* hexagonal CdNiSn₂U₂ (space group P6̄m2, No. 187): SOGGA11 (remark: doubtful) formation energy 0.21 eV/atom
* tetragonal GeNi₃Ru₃Si₅ (space group P4mm, No. 99): DFT (PBEsol) formation energy -0.49 eV/atom
* hexagonal AlGaNp (space group P6/mmm, No. 191), ordering with P6/mmm symmetry, 20% of pairs unlike: DFT (PBEsol) formation energy -0.04 eV/atom
* WAg3 (space group Pm-3m): rev-vdW-DF2 (remark: doubtful: it includes the strain energy of another functional's geometry) formation energy 0.97 eV/atom
* hexagonal Mo₂Ru₃Ti (space group P6̄m2, No. 187): SevenNet-0 (machine-learned potential) formation energy -0.12 eV/atom
* tetragonal Co₄Ga₃W (space group P4/mmm, No. 123): OFR2 formation energy -0.20 eV/atom
* triclinic FMnTe₅ (space group P1̄, No. 2): rev-vdW-DF2 formation energy -0.40 eV/atom
* orthorhombic In₅Y₃ (space group Cmmm, No. 65): r2SCAN+SOC formation energy -0.58 eV/atom
* Sn4TiS4Se6 (space group P3m1): PET-OMat-S+D3(BJ) (machine-learned potential) formation energy -0.57 eV/atom
* monoclinic ordered TiSe₁.₂₅S₀.₇₅ (space group Pm, No. 6): optB86b-vdW (remark: doubtful: it includes the strain energy of another functional's geometry) formation energy -1.28 eV/atom
* monoclinic Sb₃ScSe₄Te₂ (space group Cm, No. 8): rev-vdW-DF2 formation energy -0.54 eV/atom
* tetragonal Al₄As₃N₂Sb (space group I4̄m2, No. 119): MS-PBEl formation energy -0.34 eV/atom